Calculated properties

intermetallic YNi$_3$Ga$_2$ (space group No. 191), r2SCAN-relaxed structure | HSE06 + Boltzmann transport with a constant mean free path (remark: the same calculation in r2SCAN missed its lab check; the mean Hall coefficient's sign depends on the scattering that is assumed; so anisotropic that a polycrystal's value can lie far from the mean) | ordinary weak-field Hall coefficient at 295 K (negative if electron-like) (field along a): -2.43 ×10⁻¹⁰ m³/C | ordinary weak-field Hall coefficient at 295 K (negative if electron-like) (field along c): -7.34 ×10⁻¹⁰ m³/C | ordinary weak-field Hall coefficient at 295 K (negative if electron-like) (averaged over directions): -4.07 ×10⁻¹⁰ m³/C
MoSi$_2$(110) surface step SiH$_3$Cl(a) → SiH$_2$Cl(a) + H(a) (tetragonal phase, Mo/Si-terminated) | harmonic transition-state theory on r²SCAN+rVV10//rev-vdW-DF2 (remark: the same calculation in rev-vdW-DF2 missed its lab check on barriers; it probably has a faster way to split) | log10 of the forward rate constant in s⁻¹ (200 °C): 12.5 | log10 of the forward rate constant in s⁻¹ (300 °C): 12.7 | log10 of the forward rate constant in s⁻¹ (400 °C): 12.8 | log10 of the backward rate constant in s⁻¹ (300 °C, per site at unit coverages): 13.0 | log10 of the reaction probability per collision from the gas (300 °C): 0.0
FeCl$_2$(10$\bar{1}$4) facet, reaction Fe* + 2 Cl* + PMe3(g) → Fe vacancy + FeCl2(PMe3)(g) at a top Fe atom (originally bonded to 5 Cl), cell area 1.50 nm² | r²SCAN+rVV10 (remark: not checked against measurements; includes a rearrangement of the surface; the vacancy's form may be peculiar to r2SCAN+rVV10) | overall reaction energy per atom removed: 0.90 eV
one oxygen atom introduced into the amorphous Ta$_4$N structure, in one cell, at the most stable site, with nearby atoms Ta 2.11, Ta 2.12, Ta 2.14, Ta 2.16, Ta 2.20 Å away | r2SCAN (remark: a learned potential made the glass) | Bader charge of O: -1.38 e | rough partial volume of O: 4.7 Å³ | largest displacement of a host atom (one of Ta): 0.16 Å